First-principles data

r2SCAN (our DFT code, cutoff ev: 700) gives oxygen on a monolayer of Ir on Ru on Os(0001) a differential E_ad of O (θ from 1/2 to 1 ML) of -0.25 eV. r2SCAN (VASP, on a learned potential's structure) predicts that the elementary sulfur diffusion step along Si⁰–Si³⁺–O in structure B of the (001)-oriented Si–SiO2 interface (entry 52 with Si–Si = 2.36 Å and Si–O–Si = 152°) strained by -1.5% has an activation energy for migration of 3.08 eV. HSE06 predicts that F hopping along O-Si⁴⁺-O in amorphous SiO2, model D (around 25: Si-O-Si 117° and 124°) with charge -1 has an activation energy for migration of 1.58 eV. PET-MAD (a learned potential, grain ang: 16, relaxed ang: 11) predicts that a (10-11) grain boundary in Ru with C in hole 1 and C in hole 3 has an E_seg per defect of -0.24 eV, a specific grain-boundary energy of -0.18 J/m2 and a GB expansion e_GB of 1.01 Å. r2SCAN (VASP, unrelaxed, k points: 3) predicts that the arsenic impurity occupying silicon site 6 in plane 4, surrounded by 4 Si, at an amorphous Ti0.50Si0.50 contact on silicon (wide sample 6) has a ΔE_seg (bulk reference) of -0.42 eV and a change in electron barrier height (ΔΦ_B,n) of -0.405 eV. HSE06+SOC gives the C-for-Si substitution in layer 4 of a-Ti0.62(Si,Ge)0.38/Si0.5Ge0.5 interface sample 1 (site 2, NN: 2 Ge + 2 Si) a ΔE_seg (bulk reference) of -0.17 eV and a change in electron barrier height (ΔΦ_B,n) of 0.05 eV. r2SCAN (CP2K, on a learned potential's structure, mesh ang: 28, transmission mesh ang: 130) predicts that a Σ5(310) GB in Cu with interstitial O at site 1 has a specific resistance γ_R of 0.934 fΩ m². PET-MAD (a learned potential, grain ang: 18, relaxed ang: 12) predicts that a vacancy-containing Ru (10-13) grain boundary (large-volume Ru site vacant) has an E_seg per defect of 0.335 eV, a specific grain-boundary energy of 2.49 J/m2 and a GB expansion e_GB of 0.668 Å. r2SCAN (VASP, relaxed, arrangements: 3, test path: True) gives As migration along Si¹⁺–Si²⁺–O in model A of a thick, rough Si(001)/SiO2 interface (entry 16, Si–Si bond length 2.37 Å, Si–O–Si angle 136°) an activation energy for migration of 1.81 eV. a tunnelling model on HSE06+SOC predicts that the antimony impurity occupying silicon site 8 in plane 5, surrounded by 4 Si, at an amorphous Ti0.50Si0.50 contact on silicon (wide sample 1) has a log10(ρc [Ω·cm²]) of -9.46. CCSD(T) at the basis limit predicts that the AlF insertion step at the H3Si–SH bond has a barrier to insertion of 89.87 kJ mol⁻¹ and a reaction energy E_rxn of -116.11 kJ mol⁻¹. CCSD(T) at the basis limit gives the insertion of BF into H3CH2Si-NH2 a barrier to insertion of 24.42 kJ mol⁻¹ and a reaction energy E_rxn of -245.20 kJ mol⁻¹. HSE06+SOC gives the C impurity occupying Si site 2 in the amorphous Ti0.50Si0.50 contact film on Si (sample 3, neighbouring atoms: 4 Ti and 4 Si) a ΔE_seg (bulk reference) of -0.38 eV and a change in electron barrier height (ΔΦ_B,n) of 0.110 eV. HSE06 (VASP, unrelaxed, k points: 2) predicts that P for Si in plane 1 (site 1, with 4 Si as neighbours) at a contact of amorphous Ti0.33Si0.67 on Si, sample 3 has a ΔE_seg (bulk reference) of -0.65 eV and a change in electron barrier height (ΔΦ_B,n) of -0.492 eV. r2SCAN (our DFT code, on a learned potential's structure, grain ang: 14, mesh ang: 32, relaxed ang: 10) predicts that the vacancy-containing Mo Σ7(123) boundary (compressed-site atom removed, cell repeated 2 times) has an E_seg per defect of -1.69 eV and a specific grain-boundary energy of 2.672 J/m2. r2SCAN (our DFT code, free layers: 2, k points: 12, layers: 4) gives atomic oxygen on a Zr monolayer on Hf/Zr(0001) at a strain of -1.3% a differential E_ad of O (θ from 1/2 to 1 ML) of -5.34 eV.